Simulation summary

At the r2SCAN molecular dynamics level, the recoil ejection of O from the surface of bare IrO2(110) surface (momentum imparted along the outward normal to the topmost atom, O, held to the surface by 2 O-Ir bonds, 1.20 nm² surface cell at 0 K) (remark: not checked against measurements; r2SCAN probably overstates the slab's magnetism; from the kinematics of one elastic head-on hit from behind, so not a sputtering threshold) shows a minimum He ion energy needed to transfer the threshold recoil energy of 9.00 eV, a minimum Ne ion energy needed to transfer the threshold recoil energy of 5.84 eV, a minimum Ar ion energy needed to transfer the threshold recoil energy of 7.05 eV, a minimum Kr ion energy needed to transfer the threshold recoil energy of 10.7 eV, a minimum Xe ion energy needed to transfer the threshold recoil energy of 14.9 eV and a knock-on threshold (incident electron energy) of 40.4 keV.
According to r2SCAN molecular dynamics, the recoil ejection of H from the surface of AlN(10-10) with NH2 on all top-layer Al sites and H on all top-layer N sites, one per site (T = 0 K, cell area A = 0.93 nm², outward recoil ⊥ surface, outermost H bound to 1 surface N) (remark: not checked against measurements; from the kinematics of one elastic head-on hit from behind, so not a sputtering threshold) has a minimum He ion energy needed to transfer the threshold recoil energy of 8.36 eV, a minimum Ne ion energy needed to transfer the threshold recoil energy of 29.7 eV, a minimum Ar ion energy needed to transfer the threshold recoil energy of 56.0 eV, a minimum Kr ion energy needed to transfer the threshold recoil energy of 114 eV, a minimum Xe ion energy needed to transfer the threshold recoil energy of 178 eV and a knock-on threshold (incident electron energy) of 2.47 keV.
At the r2SCAN molecular dynamics level, the recoil ejection of H from the surface of clean Cu(111) surface after addition of 9.1 H/nm² (momentum imparted along the outward normal to the topmost atom, H, held to the surface by 3 H-Cu bonds, 0.66 nm² surface cell at 0 K) (remark: this method missed its lab check on differences between elements' cohesive energies; from the kinematics of one elastic head-on hit from behind, so not a sputtering threshold) shows a minimum He ion energy needed to transfer the threshold recoil energy of 4.13 eV, a minimum Ne ion energy needed to transfer the threshold recoil energy of 14.6 eV, a minimum Ar ion energy needed to transfer the threshold recoil energy of 27.6 eV, a minimum Kr ion energy needed to transfer the threshold recoil energy of 56.5 eV, a minimum Xe ion energy needed to transfer the threshold recoil energy of 87.7 eV and a knock-on threshold (incident electron energy) of 1.22 keV.
At the r2SCAN molecular dynamics level, the recoil ejection of Cl from the surface of Si(110), with one H on each top Si atom, then modified (added HCl: 2.4 per nm²) (kick along the outward normal to the Cl atom, which has 1 Cl-Si bond to the surface and lies 1.01 Å below the highest atom, 1.25 nm² cell at 0 K) (remark: this method missed its lab check on differences between elements' cohesive energies; from the kinematics of one elastic head-on hit from behind, so not a sputtering threshold) shows a minimum He ion energy needed to transfer the threshold recoil energy of 24.9 eV, a minimum Ne ion energy needed to transfer the threshold recoil energy of 9.81 eV, a minimum Ar ion energy needed to transfer the threshold recoil energy of 9.11 eV, a minimum Kr ion energy needed to transfer the threshold recoil energy of 10.9 eV, a minimum Xe ion energy needed to transfer the threshold recoil energy of 13.5 eV and a knock-on threshold (incident electron energy) of 130 keV.